Calculated properties

formula & system & functional & remark & result \\
\hline
Cu(110) with one top-layer Cu atom replaced by Ni & - & r2SCAN+rVV10 on rescaled rev-vdW-DF2 geometries & the same calculation in rev-vdW-DF2 missed its lab check on pure metals & substitutional formation energy referenced to ferromagnetic solid Ni and to solid Cu 0.49 eV; impurity segregation energy, E(this site) − E(same site type 3.7 Å deep) 0.48 eV \\
zinc-blende ZnS & Sn-on-Zn substitution, M$_{tot}$ = 1 μ_B at q = +1, M$_{tot}$ = 0 μ_B at q = 0 & r²SCAN & this method missed its lab check & transition level ε(+/0) measured from the VBM 1.36 eV; transition level ε(+/0) measured down from the CBM 1.35 eV \\
a-InGaZnO$_{4}$ & O atom (bonded to 2 In, 1 Ga and 1 Zn; 2.90 Å from the defect) at an O vacancy (charge 0; the missing O was bonded to 3 In and 1 Ga; nearest metals In at 1.5 Å, In at 2.1 Å, Ga at 2.5 Å, In at 2.8 Å and Ga at 3.5 Å) & r²SCAN & not checked against measurements; a learned potential made the glass; with the core hole its sign may differ & initial-state O 1s core-level binding energy shift relative to the O average in the defect-free film 0.17 eV; initial-state ΔBE(O 1s) vs. the same atom without the defect -0.04 eV \\
O vacancy with 2 added F atoms near the amorphous Al$_{2}$O$_{3}$/amorphous In$_{3}$GaZn$_{2}$O$_{8}$ interface & 5.2 Å into the a-Al$_{2}$O$_{3}$ from interface 1 & HSE06 & one site in one model; a nearby site is lower; a lower state of another sort isn't counted; a lower structure may be missing; not checked against measurements & total binding energy with respect to 2 isolated F atoms (positive = stable), Fermi level at the a-In$_{3}$GaZn$_{2}$O$_{8}$ valence band edge 4.84 eV; E$_{bind}$(2 F) referenced to free atoms, positive for binding, at E$_{F}$ = midgap of a-In$_{3}$GaZn$_{2}$O$_{8}$ 7.10 eV; total detachment energy of 2 F to free atoms, Fermi level at the conduction band edge of amorphous In$_{3}$GaZn$_{2}$O$_{8}$ 9.36 eV \\
free pair of neutral cesium atoms & lowest electronic state found, relative to the separated-atom limit & scalar-relativistic ωB97M-V & not checked against measurements & interatomic potential at 3.75 Å -0.295 eV; interatomic potential at 4 Å -0.441 eV \\
second intermediate in the aqueous cleavage of the Si-N bond of SiH(NH2)2-NHSiH3 (a cluster model of hydrogen-rich nitride or polysilazane) by F⁻ & 3 further explicit waters, etchant at 1 mol/L, associative path; at this point: adduct & B3LYP-D4/C-PCM & - & Si-N bond distance (bond to the leaving group) 2.058 Å; d(Si–F) of the new bond 1.726 Å; angle between the newly formed bond and the leaving-group bond 176 deg \\
CH$_{3}$C(O)$_{2}$CC(C)O* on Mo(110) & - & RPBE//rev-vdW-DF2 & the same calculation in rev-vdW-DF2 missed its lab check; some starts fell apart, so it may be short-lived & E$_{form}$ (ref. CH$_{4}$(g), H$_{2}$O(g), H$_{2}$(g)) 6.43 eV \\
surface reaction SiClN(CH$_{3}$)$_{2}$* → N(CH$_{3}$)$_{2}$* + SiCl* on the Si termination of TiSi(210) indexed with b < c < a & - & r2SCAN+rVV10//rev-vdW-DF2 & the same calculation in rev-vdW-DF2 missed its lab check; the saddle has no imaginary mode on a rigid slab & E$_{a}$ from the adsorbed reactant 1.18 eV \\
polar orthorhombic (Pca21) ZrO2 with Gd on 3.12% of the cation sites and Ta on 3.12% of the cation sites & stress-free, one quasi-random Zr30GdTaO64 cell & HSE06 & not checked against measurements & average high-frequency dielectric constant ε$_{∞}$ 4.68 \\
reaction Co(tmeda)(CH3)Cl* → Co(tmeda)Cl* + CH3* on Al/Co-terminated CoAl(110) & tmeda: tetramethylethylenediamine & harmonic transition-state theory on r2SCAN+rVV10//rev-vdW-DF2 & the same calculation in rev-vdW-DF2 missed its lab check on barriers; the energy of spin polarization is rev-vdW-DF2's; the slab's lower magnetic state isn't used & log10 of the forward rate coefficient in s⁻¹ at 200 °C 12.4; log10 of the forward rate coefficient in s⁻¹ at 300 °C 12.5; log10 of the forward rate coefficient in s⁻¹ at 400 °C 12.6; log10(k$_{rev}$/s⁻¹) at 300 °C, per site at unit coverages 5.1 \\
dicobalt hexacarbonyl tert-butylacetylene adsorbed on bare Co(0001) & undissociated, 0.68 molecules/nm² & r2SCAN+rVV10 & - & largest C-H bond length change upon adsorption 0.129 Å \\
Hf on W's site beside a vacancy of S in free-standing monolayer 2H-WS2 & - & HSE06 & - & preferred charge state when the Fermi level lies at the middle of the band gap -1 e; highest thermodynamically stable charge state 0.00 e; q$_{min}$ (stable charge states) -2 e \\